Calculated properties

With DD-PBE0, we obtain for a substitutional fluorine impurity (F_O) in an amorphous oxide of In and Zn in the atomic ratio 1:3 (at an O site originally bonded to Zn at 1.92 Å, Zn at 1.96 Å, Zn at 1.99 Å, Zn at 2.02 Å) (remark: a learned potential made the glass; not checked against measurements; one site in one model; includes a lasting rearrangement of the glass) a Fermi level, counted upwards from the conduction band minimum, at which the ion takes two electrons and parts into a neutral O vacancy and a distant ion (charge +1) of 0.61 eV.
With PBEsol ΔSCF on HSE06 geometries, we obtain for an O atom (bonded to 2 Al at 1.67 to 1.68 Å with an angle of 159°; 2.4 Å into the amorphous Al2O3 from the interface) in a stack of orthorhombic-phase (100) HfO₂ on top of a-Al₂O₃ (remark: atoms' shifts narrowly missed their lab check; one small model of the interface) an O 1s chemical shift from the average binding energy in the bulk-like region of the amorphous Al₂O₃ of -1.16 eV, an O 1s binding-energy shift in the initial-state approximation, referenced to the mean line inside the amorphous Al₂O₃ layer of -1.06 eV and a final-state (relaxation) component of the O 1s chemical shift referenced to the mean peak position inside the amorphous Al₂O₃ of -0.10 eV.
With harmonic transition-state theory on r2SCAN+rVV10//rev-vdW-DF2, we obtain for the reaction Ru(acac)3* → Ru(CH3C(O)CHC(CH2)O)(acac)2* + H* on Ru(0001) precovered with 5.7 CO per nm² (1.59 nm² cell, acac: acetylacetonate) (remark: the same calculation in rev-vdW-DF2 missed its lab check on clean surfaces' barriers; may be too fast, as any rise to the separated fragments isn't counted) a log₁₀ of the forward rate constant kf (s⁻¹) at 200 °C of 11.0, a log₁₀ of the forward rate constant kf (s⁻¹) at 300 °C of 11.4 and a log₁₀ of the forward rate constant kf (s⁻¹) at 400 °C of 11.6.
Calculations on an O atom (bonded to 1 In, 1 Ga and 1 Zn; 3.26 Å from the defect) at interstitial H (charge +1; as a hydroxyl; nearest metals Ga at 2.5 Å, In at 2.7 Å, In at 2.9 Å, Zn at 3.1 Å and Ga at 3.1 Å) in amorphous InGaZnO_x (In/Ga/Zn molar ratio 2/3/1) with DFT-r2SCAN (remark: such values missed their lab check; a learned potential made the glass) yield a ¹⁷O C_Q of 4.46 MHz and an electric field gradient asymmetry parameter of 0.41.
With DFT-PBEsol, we obtain for Nd-doped wurtzite GaN with Nd on 33.3% of cation sites (stress-free, one quasi-random Ga32Nd16N48 cell) (remark: the same calculation in r2SCAN+rVV10 missed its lab check) an ion-clamped dielectric constant perpendicular to c of 7.29 and an ε∞ (E ∥ c) of 7.28.
Calculations on interstitial O near the a-La₂O₃/a-SiO₂ interface (4.4 Å into the amorphous La2O3 from interface 1, bonded to 2 La + 1 Si at charge +2, bonded to 2 La + 1 Si at charge -2, Fermi level at the VBM of amorphous La2O3, against O2 molecules) with HISS (remark: one site in one model; the defect moves or rebonds away from this site; not checked against measurements) yield an E^f (q = 0) of -0.33 eV.
With optB88-vdW//rev-vdW-DF2, we obtain for the reaction HCl* → Cl* + H* on Si-terminated TaSi2(10-12) precovered with 9.2 Cl per nm² (1.53 nm² cell) (remark: the same calculation in rev-vdW-DF2 missed its lab check on clean surfaces' barriers; the surface itself rearranges; the layer has a lower arrangement that the search missed; the layer rearranges into a higher form than its reference, and a lower one may exist; may include a further rebuilding of the surface; the layer is metastable) an energy barrier for the surface reaction from the adsorbed initial state of 1.40 eV.
Calculations on Ruᵢ in zinc-blende gallium arsenide in F4̄3m (net spin 0 μB at charge +2 and 1 μB at charge +1) with DFT-HSE06 (remark: from an extrapolated curve; such barriers missed their lab check, and real ones can be far lower) yield a classical e⁻ capture barrier (CCD curve crossing, q_initial = +2) of 1.54 eV.
With r2SCAN+rVV10, we obtain for a free-standing (010) nanosheet of β-Ga₂O₃ (C2/m) containing 10 layers of cations (indexed on a 12.2 × 3.0 × 5.8 Å cell, in-plane lattice relaxed, with areas as cut, bare) (remark: not checked against measurements) a specific surface energy (mean of both faces) of 1.7 J m-2, an excess energy over the bulk β (C2/m) phase of 375.1 meV per cation and a magnitude of the vacuum potential step across the slab of 0.00 eV.
Calculations on an O atom (bonded to 3 In and 1 Zn; 3.64 Å from the defect) at an O vacancy (charge +2; the missing O was bonded to 3 In and 1 Zn; nearest metals In at 2.2 Å, Zn at 2.4 Å, In at 2.4 Å, In at 2.5 Å and Zn at 2.8 Å) in amorphous InGaZnO_x (In/Ga/Zn molar ratio 2/1/3) with HSE06 on r2SCAN geometries (remark: such values missed their lab check; a learned potential made the glass) yield a ¹⁷O C_Q of 3.11 MHz.
Calculations on a single Ti adatom on bare TaC(100) with transition-state theory on rev-vdW-DF2 with r2SCAN+rVV10's prefactor (remark: the same calculation in r2SCAN+rVV10 missed its lab check on barriers; functionals disagree on its spin) yield a surface-diffusion hop rate per path, lowest-barrier direction, 25 °C of 4.9e+09 s⁻¹, a surface-diffusion hop rate per path, lowest-barrier direction, 100 °C of 1.6e+10 s⁻¹ and a surface-diffusion hop rate per path, lowest-barrier direction, 250 °C of 6.3e+10 s⁻¹.
With TASK on r2SCAN geometries, we obtain for heavily doped BP (F-43m) with 1.56% substitution of P by Ge ([Ge] = 6.7×10²⁰ cm⁻³) (periodic array of neutral dopants, at the undoped r2SCAN lattice, no spin-orbit coupling) (remark: not checked against measurements) a change in VBM energy due to doping, with the host atom cores as reference of 0.133 eV, an unfolded weight at the valence band edge Ev of 92 %, a Ge contribution to the valence band maximum of 4.1 %, a shift of the conduction band minimum on doping, referenced to the host atomic cores of 0.040 eV, a Bloch character retained by the conduction band edge of 99 % and an atom-projected weight of Ge at the conduction band edge EC of 0.4 %.
Calculations on an O atom (bonded to 1 In and 3 Zn; 3.97 Å from the defect) at interstitial H (charge -1; as a hydroxyl; nearest metals Zn at 2.5 Å, Zn at 2.5 Å, Zn at 2.5 Å, Zn at 2.8 Å and Ga at 3.2 Å) in amorphous In-Ga-Zn oxide (In:Ga:Zn = 1:1:4) with DFT-r2SCAN (remark: such values missed their lab check; a learned potential made the glass; it may ionize in a larger cell; metals trap two of the electrons, and in HSE06 such forms are almost never as stable as charge +1) yield a ¹⁷O C_Q of -2.39 MHz and an electric field gradient asymmetry parameter of 0.58.
Calculations on a single Ni adatom on Ti(0001) under 1.5% of biaxial tension with DFT-PBEsol yield a shortest distance to an Ti atom at the transition state of the lowest-barrier hop of 2.36 Å, a height h at the TS of the most favorable hop, above the top atom of the clean surface of 1.65 Å and an unsigned Hirshfeld spin moment of the adatom in the transition state for the easiest hop of 0.00 μB.
With r2SCAN on r2SCAN+rVV10 geometries, we obtain for a Sb atom (in C8H23OSb2Si2; bonded to O and Sb, and to O of the surface) of the adsorbed product of the step O-Sb(OEt)2* + Sb(SiMe3)3 → O-Sb(OEt)(Sb(SiMe3)2)* + SiMe3(OEt) (earlier: Sb(OEt)3 binds at O-H and loses OEt as EtOH) on α-cristobalite SiO₂(101) slab with single (Q3) silanols at a coverage of 4.9 nm⁻² (coverage 0.61 per nm²) (remark: the product may have lower forms; less sure, as electrons probably drifted into a level that the hole pulls down) a Sb Bader charge (core-hole state, incl. hole charge) of 1.49 e and a number of electrons gained by the adsorbate on core-hole formation from Bader analysis, which overestimates the charge transfer of 0.19.
Calculations on an O atom (bonded to 2 In and 2 Zn; 3.13 Å from the defect) at an O vacancy with one H 2.9 Å away (charge -1; as H on metal; the missing O was bonded to 4 Zn; the metals nearest to the vacant site are Zn at 1.5 Å, Zn at 1.6 Å, Zn at 1.8 Å, Zn at 2.3 Å and Zn at 3.2 Å) in amorphous ternary oxide containing indium and zinc in a mole ratio of 1 to 2 with LAK on r2SCAN geometries (remark: such values missed their lab check; a learned potential made the glass; it may ionize in a larger cell; metals trap two of the electrons, and in HSE06 such forms are almost never as stable as charge +1) yield a ¹⁷O C_Q of -1.39 MHz.
Calculations on the reaction SiBr3CH3* → SiBr2CH3* + Br* on Si-terminated ZrSi2(021) (axes c < a < b) with optB88-vdW//rev-vdW-DF2 (remark: not checked against measurements) yield a reaction energy at infinite separation of the adsorbed species of -1.64 eV.
With RPBE on r2SCAN geometries, we obtain for dissolved Ir in MoSi2 in I4/mmm (rich limits set by the pure elements or spontaneous vacancies, ignoring other compounds) (remark: not checked against measurements; may not be converged with the cell's size; this route is in doubt) an equilibrium interstitial diffusion activation energy Q in the Mo-rich limit, measured from its lowest-energy site of 5.97 eV and an equilibrium interstitial diffusion activation energy Q in the Si-rich limit, measured from its lowest-energy site of 7.36 eV.
Calculations on the aqueous Ti(OH)F₂-OTi(OH)₃ + H₃PO₄ reaction (Ti–O cleavage, TiO₂ cluster model) (3 further explicit waters, etchant at 1 mol/L, a path on which the metal first binds the new group) with LC-ωPBE-D3(BJ)/SMD//B3LYP-D4 (remark: this method missed its lab check; the metal has fewer neighbors than in many solids, so may react far more easily than its film; the metal may hold too few waters; ωB97M-V's barriers on metals are below measured ones; forms with a further bridge, which can be much lower, were left out) yield a free energy of activation ΔG_act (25 °C, max. rise from reactants or any prior minimum) of 56.1 kJ/mol and a log10 k (Eyring, per bond, k in s⁻¹, 25 °C, 1 M etchant) of 3.0.
With G0W0@ωB97X-D3(BJ)//ωB97X-D3(BJ), we obtain for gaseous Hf(OMe)4(OMe2) (name: (dimethyl ether)tetramethoxohafnium) (remark: not checked against measurements) an ionisation energy of occupied level 1, counted from the highest, degenerate levels grouped of 9.6 eV, an ionisation energy of occupied level 2, counted from the highest, degenerate levels grouped of 10.3 eV, an ionisation energy of occupied level 3, counted from the highest, degenerate levels grouped of 10.6 eV, an ionisation energy of occupied level 4, counted from the highest, degenerate levels grouped of 11.3 eV, an ionisation energy of occupied level 5, counted from the highest, degenerate levels grouped of 13.1 eV and an ionisation energy of occupied level 6, counted from the highest, degenerate levels grouped of 13.9 eV.
With DFT-r2SCAN, we obtain for an In atom (bonded to 4 O; to 5 O without the defect; 2.29 Å from the defect) at an O vacancy (charge 0; the missing O was bonded to 2 In and 1 Ga; nearest metals In at 1.6 Å, Ga at 1.6 Å, In at 2.3 Å, In at 3.2 Å and Ga at 3.5 Å) in amorphous ternary oxide containing indium and gallium in a mole ratio of 3 to 1 (remark: such values missed their lab check, which had only other elements; a learned potential made the glass) a quadrupole coupling constant C_Q of ¹¹⁵In of -364 MHz and an electric field gradient asymmetry parameter of 0.63.
With HSE06 on r2SCAN geometries, we obtain for an O atom (bonded to 1 In and 2 Ga at 1.84 to 2.09 Å) in amorphous ternary oxide containing indium and gallium in a mole ratio of 1 to 2 (defect-free, quenched sample 5) (remark: such values missed their lab check; a learned potential made the glass) a ¹⁷O C_Q of 5.61 MHz.
With ωB97M-V/C-PCM//B3LYP-D4 with no outer waters, we obtain for the formation of [Sn(NH₃)(H₂O)₄]²⁺ from [Sn(H₂O)₅]²⁺ and NH₃ in aqueous solution with release of H₂O (remark: the same calculation in ωB97M-V/SMD missed its lab check) a log stability constant (log₁₀ K) at 25 °C of 7.1.
With harmonic transition-state theory on rev-vdW-DF2, we obtain for the conversion of adsorbed O₃ to adsorbed O₂ plus adsorbed oxygen on Rh(111) covered beforehand by 1.3 hfac per nm² (1.57 nm² cell, hfac: hexafluoroacetylacetonate) (remark: this method missed its lab check on clean surfaces' barriers; no saddle, as the path falls straight to the products; may be too fast, as any rise to the separated fragments isn't counted; a reactant or product has no intact minimum) a base-10 logarithm of the per-site reverse rate constant in s⁻¹ at 300 °C and unit coverages of -7.7.
With PBEsol on r2SCAN+rVV10 geometries, we obtain for the Al/o-ZrO₂/Al stack in short circuit ((001)-oriented Pca2_1 film, (111)-oriented metal) (8 cation planes thick, fcc Al strained to fit the film, abrupt single-domain model, polarization counted from cubic fluorite) (remark: the same calculation in r2SCAN+rVV10 missed its lab check; the electrode is strained by up to 6.5%; includes any change in the interface's bonding) a change in electron Schottky barrier height on polarization reversal (P away from minus toward the electrode) of -0.22 eV.
With r2SCAN ΔSCF, we obtain for N_O–Si_Hf in zircon-type hafnium silicate (charge +3, atom: O with 1 N at 1.46 Å, 1 Si at 1.74 Å and 1 Hf at 2.28 Å, 1.5 Å from the defect) (remark: such values missed their lab check) an O 1s binding energy shift with respect to the pristine bulk of 3.28 eV, an O 1s initial-state CLS vs. defect-free bulk of 3.46 eV and a screening contribution to the O 1s binding-energy shift with respect to the pristine crystal of -0.18 eV.
With binary-encounter-Bethe (BEB) theory on G0W0 levels//ωB97X-D3(BJ), we obtain for gaseous Ru(CO)3(N2) (name: tricarbonyl(dinitrogen)ruthenium) (remark: not checked against measurements) a total electron ionization cross section at 8 eV of 0.0266 Å², a total electron ionization cross section at 10 eV of 0.743 Å², a total electron ionization cross section at 12 eV of 1.74 Å², a total electron ionization cross section at 15 eV of 3.05 Å², a total electron ionization cross section at 20 eV of 6.25 Å² and a total electron ionization cross section at 30 eV of 11.7 Å².
With RPBE on r2SCAN geometries, we obtain for vacancy-mediated Re diffusion in ScAl in Pm3̄m (starting from Re on Sc's site and a vacancy of Sc, whose lowest pair has Re moved to Al's site) (remark: not checked against measurements; the host rearranges differently round the pair and the lone vacancy) a solute–vacancy binding enthalpy at 0 K (positive when the pair is bound) of 0.83 eV.
With DFT-r2SCAN, we obtain for Ru-substituting Si at the [001] symmetric tilt Σ5 (210) grain boundary in CsCl-type RuAl (substituting on the most compressed Ru site, one solute atom per 1.19 nm²) (remark: not checked against measurements) an impurity segregation energy with respect to a substitutional lattice site in bulk RuAl (negative if bound) of 0.41 eV.
With r2SCAN with a full core hole, we obtain for an O atom (neighbours Ga at 1.85 Å (which has 5 O), In at 2.11 Å (6 O), In at 2.20 Å (6 O)) in amorphous InGaZnO_x (In/Ga/Zn molar ratio 3/2/1) (defect-free, quenched sample 7, 1 eV broadening, energy scale calibrated to ZnO's measured peak) (remark: not checked against measurements; a learned potential made the glass) an O K-edge absorption cross section at the 1st of 2 peaks of 0.83 Mb and a σ_peak (O K-edge, 2nd of 2 peaks) of 0.79 Mb.
Calculations on Ptᵢ in sapphire (alumina) (charge -1, spin 1/2, about C1 symmetry, nucleus: Pt with 3 O at 2.15 to 2.24 Å and 4 Al at 2.29 to 2.31 Å, part of the defect and with the most spin) with DFT-HSE06 (remark: transition-metal guests' couplings missed their lab check; this charge is never the stable one) yield an isotropic ¹⁹⁵Pt hyperfine coupling constant A_iso of 18721 MHz and an anisotropic ¹⁹⁵Pt hyperfine coupling constant b (A∥ = a + 2b) of 90.3 MHz.
With harmonic transition-state theory on optB88-vdW//rev-vdW-DF2, we obtain for the NH₂* + O* → NH* + OH* reaction on the θ phase of CuAl₂, (101) surface, Al/Cu-terminated (remark: the same calculation in rev-vdW-DF2 missed its lab check on barriers) a log10(kf/s⁻¹) at 200 °C, per site at unit coverages of -1.0, a log10(kf/s⁻¹) at 300 °C, per site at unit coverages of 1.4, a log10(kf/s⁻¹) at 400 °C, per site at unit coverages of 3.0 and a base-10 logarithm of the per-site reverse rate constant in s⁻¹ at 300 °C and unit coverages of 7.8.